hybrid DFT (HSE06) gives boron diffusing interstitially in orthorhombic N2OSi2 (q = -1) an Em in the (0 0 1) plane of 3.40 eV.
DFT (r2SCAN) predicts that molybdenum diffusing interstitially in ordered zincblende As2GaIn (q = +2, unpaired electrons: 2) (remark: The search reached its limit of time before it had tried every likely hop, so a lower path is likelier than usual; If the spin changes on the way, to 4 unpaired electrons, the barrier in r2SCAN could be as low as 0.62 eV; If the spin changes on the way, to 4 unpaired electrons, the barrier in HSE06 could be as low as 0.62 eV) has an Em in the (0 0 1) plane of 0.85 eV and an Em (3D, upper bound) of 1.15 eV.
RPA+ on r2SCAN's orbitals predicts that iron diffusing interstitially in bixbyite In2O3 (q = +2, unpaired electrons: 4) (remark: this method missed its lab check) has an Em (3D) of 0.61 eV.
CCSD(T) embedded in RPA+ predicts that silicon diffusing interstitially in zincblende GaP (q = +2) (remark: The region's orbitals weren't clearly set apart from the rest in both structures, so the two regions may not be alike; The program warned of embedding_orbital_count_uncertain) has an Em (3D) of 0.97 eV.
r2SCAN on a learned potential's paths gives Al migration by the interstitial mechanism in GaAlN2 in P3m1 (charge: 3, path: the easiest) an activation barrier for hopping of 1.21 eV.
DFT (r2SCAN) predicts that platinum diffusing interstitially in zircon-type HfO4Si (q = 0) has a migration barrier Em in the [0 0 1] direction of 0.80 eV and an Em (3D, upper bound) of 2.74 eV.
RPA+ on HSE06's orbitals predicts that molybdenum diffusing interstitially in diamond-cubic Ge (q = 0) (remark: At the highest saddle the closed shell isn't the lowest electronic state; If the spin changes on the way, to 2 unpaired electrons, the barrier in r2SCAN in the smaller cell could be as low as 0.80 eV; If the spin changes on the way, to 4 unpaired electrons, the barrier in r2SCAN could be as low as 0.80 eV; If the spin changes on the way, to 4 unpaired electrons, the barrier in HSE06 could be as low as 0.87 eV; The program warned of gap_may_close) has an Em (3D) of 1.41 eV.
RPA+ on r2SCAN's orbitals gives carbon diffusing interstitially in bixbyite O3Sc2 (q = +4) (remark: this method missed its lab check) an Em (3D) of 1.93 eV.
r2SCAN on a learned potential's paths predicts that zinc diffusing interstitially in N2WZn in #186 (path: the easiest) has an activation barrier for hopping of 0.51 eV.
DFT (r2SCAN) predicts that Cl migration by the interstitial mechanism in SnO2 (rutile, charge +1) (remark: this method missed its lab check) has an activation energy for migration along [0 0 1] of 0.65 eV.
RPA+ on HSE06's orbitals predicts that tin diffusing interstitially in polar orthorhombic HfO2 (q = 0) (remark: this method missed its lab check) has an activation energy for migration along [1 0 0] of 1.48 eV.
RPA+ on r2SCAN's orbitals gives carbon diffusing interstitially in hexagonal BN (q = -2) (remark: this method missed its lab check) an Em in the (0 0 1) plane of 0.94 eV.
RPA+ on HSE06's orbitals gives the indium–vacancy pair moving on the gallium sublattice in wurtzite GaN (q = -3) (remark: this method missed its lab check) an Em in the (0 0 1) plane of 2.16 eV.
RPA+ on r2SCAN's orbitals gives tungsten diffusing interstitially in zincblende SZn (q = 0) (remark: The program warned of excitonic_instability at the lowest form or on the highest hop, so an electronic state may not be the lowest; At the highest saddle the closed shell isn't the lowest electronic state; If the spin changes on the way, to 4 unpaired electrons, the barrier in r2SCAN could be as low as 0.61 eV; If the spin changes on the way, to 4 unpaired electrons, the barrier in HSE06 could be as low as 0.64 eV; If the spin changes on the way, to 2 unpaired electrons, the barrier in r2SCAN in the smaller cell could be as low as 0.98 eV; r2SCAN's gap at that k-point is only 0.42 eV in one structure, and the RPA is unsure at small gaps; this method missed its lab check) an Em (3D) of 1.51 eV.
CCSD(T) embedded in RPA+ gives argon diffusing interstitially in anatase O2Ti (q = 0) (remark: this method missed its lab check) an Em (3D) of 0.58 eV.
hybrid DFT (HSE06) predicts that the fluorine–vacancy pair moving on the oxygen sublattice in monoclinic O2Zr (q = +3) (remark: The guest and the vacancy have formal charges of one sign, so they may repel, and be kept together only by the definition) has an Em in the (1 0 0) plane of 1.33 eV and a peak energy of the highest guest-atom jump of 0.76 eV.